DFT results

Crystal & Symmetry & System & Functional & Remark & Result & measured \\
\hline
LaIrGe$_{2}$ & Cmcm, No. 63 & (110) surface & r²SCAN & - & ΔE$_{ads}$ of undissociated CH$_{4}$ at the r²SCAN level -0.19 eV & - \\
Cr3Si-type Nb$_{3}$Pt & - & O interstitial defect (O$_\text{i}$) & r²SCAN & - & O binding energy (one added atom) 2.67 eV; effective volume of one added oxygen atom 9.9 Å3; net cell magnetic moment change ΔM for one added O atom 0.00 Bohr magnetons & - \\
Sr3P6O6N8 & P-3 & - & r²SCAN+U, at the ground state's structure & - & Eu²⁺ 5d level depth below the CBM (est.) 1.60 eV & - \\
RuSi$_{4}$P$_{4}$ & P1, No. 1 & (101) surface & r²SCAN+rVV10 & - & ionization potential (semilocal DFT) 5.57 eV; electron affinity at the semilocal level 3.93 eV & - \\
Ca$_{2}$Mg$_{2}$CuP$_{3}$ & P6$_{3}$/mmc, No. 194 & - & r²SCAN & - & clamped-ion permittivity ε$_{∞}$ computed with the r2SCAN functional 8.54 & - \\
SrOsO$_{5}$ & P2$_{1}$/c, No. 14 & - & r²SCAN+rVV10 & - & density ρ 5.35 g/cm³; formation energy ΔE$_{cp}$ relative to the most competing phases 64 meV/atom; cohesive energy E$_{c}$ 5.23 eV/atom & - \\
Rb$_{4}$HfO$_{4}$ & P$\bar{4}$2$_{1}$c, No. 114 & - & r²SCAN & - & cell volume per atom 22 Å^3/atom & - \\
CsAuH$_{2}$ & P4/mmm, No. 123 & - & r²SCAN & - & enthalpy of formation -0.3 eV/atom & - \\
NaHf$_{4}$Tc$_{3}$Au$_{2}$ & P4/mmm, No. 123 & (001) surface, another cut & r²SCAN & - & surface energy γ 0.7 J m-2 & - \\
CsAg$_{3}$MgTe$_{3}$ & Pmm2, No. 25 & - & r²SCAN+rVV10 & - & density ρ 6.01 g/cm³; cohesive energy E$_{c}$ 3.03 eV/atom & - \\
bismoclite (bismuth chloride oxide) & - & - & r²SCAN & - & total magnetic moment per atom 0.0 μ_B/atom & - \\
LiMgBe$_{3}$N$_{3}$ & R$\bar{3}$m, No. 166 & - & the learned potential PET-MAD, at its own relaxed structure and not DFT's & - & MLIP-relaxed volume 7.38 Å^3/atom; MLIP formation energy (MLIP-relaxed structures) -1.118 eV/atom; energy relative to competing phases from a machine-learning potential at its own optimized geometries 12 meV/atom & - \\
gallium orthoarsenate (GaAsO$_{4}$) & P$\bar{4}$2$_{1}$m, No. 113 & - & r²SCAN & - & enthalpy of formation -1.6 eV/atom & GaAsO4 (P3121): formation enthalpy -240.6 kcal/mol, or -1.739 eV/atom (298 K) \\
CrFeP$_{2}$ & Pmc2$_{1}$, No. 26 & - & r²SCAN & - & cell volume per atom 12 Å^3/atom & - \\
Cu$_{2}$Hg$_{3}$Cl$_{8}$ & R$\bar{3}$m, No. 166 & H interstitial defect (H$_\text{i}$) & r²SCAN+rVV10, against HSE06's band edges & - & donor transition level below the conduction band minimum 0.36 eV; acceptor level of interstitial hydrogen above the valence-band maximum 1.49 eV; depth ΔE of the deepest defect level from the closer of E$_{c}$ and E$_{v}$ 0.36 eV & - \\
NaBaH$_{3}$ & Imma, No. 74 & - & r²SCAN & - & formation energy ΔE$_{cp}$ relative to the most competing phases 24 meV/atom & - \\
Y2BrF5 & P-3 & - & r²SCAN & - & enthalpy of formation -4.1 eV/atom & - \\
SrC$_{6}$ & P6$_{3}$/mmc, No. 194 & - & r²SCAN+rVV10 & - & enthalpy of formation -0.1 eV/atom & - \\
Si: silicon with 2 B added and 3 Si removed, structure 62dae7 & - & - & PBEsol & - & E − E$_{initial}$ 0.09 eV & - \\
LaThNi4 & F-43m & - & r²SCAN & - & cell volume per atom 16 Å^3/atom & - \\
SiB$_{2}$O$_{5}$ & C2, No. 5 & - & evGW0 from r²SCAN & - & minimum direct band gap (evGW0) 10.25 eV & - \\
200 nm-grained aluminum with Σ5(310) coincidence site lattice boundaries and an addition of 0.15% calcium & - & - & GGA-PBE & - & segregation energy E$_{seg}$ -1.51 eV & - \\
Tm3Cu4Ga4 & Immm & - & r²SCAN & 4f moments left out & total magnetic moment per atom 0.0 μ_B/atom & - \\
MgAl$_{2}$Se$_{2}$S$_{2}$ & R$\bar{3}$m, No. 166 & - & r²SCAN+rVV10 & - & total magnetic moment per atom 0.0 μ_B/atom & - \\